First-principles data

formula  space group  case  theory  remark  result
PdNiAuIn2  P3m1  neutral antisite Pd on the In sublattice (Pd_In) (next to 3 Au and 6 Pd), 30-atom cell, from the pure elements  r2SCAN+rVV10  -  formation energy E_f 1.0 eV
Ti2PtAl3  P63/mmc  (10-10) slab, 8.9 Å film  PBEsol+DMFT  -  calculated energy band gap 0.0 eV
ZrAuIn  P63mc  (11-20) slab, 9.1 Å film  r2SCAN+SOC  doubtful: it includes the strain energy of another functional's geometry  specific surface energy 1.6 J m-2
SnGeBi4Te8  -  substitutional Pb impurity at the Bi site (Pb_Bi) (site 2 of 2) in a sheet, 1 in 8  HSE06  doubtful: it includes the strain energy of another functional's geometry  ΔE_sub 0.1 eV
NiS2  -  (100)-oriented film, about 9 Å thick  SOGGA  -  density of states within about 0.2 eV of the Fermi energy 0.723 states/eV per atom
LaFeSi3  I4mm  neutral La vacancy, 25-atom cell, from the pure elements  LDA  doubtful: it includes the strain energy of another functional's geometry  formation energy E_f 5.1 eV
Mg7Au  Fm-3m  neutral N interstitial, 64-atom cell  OFR2  doubtful: the cell's symmetry or starting geometry may have kept it from a lower structure  density of states within about 0.4 eV of the Fermi energy 0.415 states/eV per atom
TeSe2  C2  substitutional Sb impurity at the Te site (Sb_Te), 1 in 8  r2SCAN+rVV10  doubtful: it includes the strain energy of another functional's geometry  ΔE_sub -0.2 eV
LaCu2F6  C2/m  (110) slab, 3.7 Å film  r2SCAN+D4  -  electron affinity 4.7 eV
PbClI  P4/nmm  -  WC  doubtful: it includes the strain energy of another functional's geometry  formation energy from the elements -1.0 eV per atom
Nb5Pd2  I4/mmm  -  HSE06  doubtful: it includes the strain energy of another functional's geometry  formation energy from the elements -0.3 eV per atom
Sc3Ru2Pt  -  (101)-oriented film, about 12 Å thick ({310} on the underlying cubic axes), with Rh for the outermost Ru  PBEsol  -  ⟨dNN⟩ 2.663 Å; thickness t measured between outermost atomic centres 10.84 Å; nearest-neighbour distance from a substitution site to the rest of the slab 2.522 Å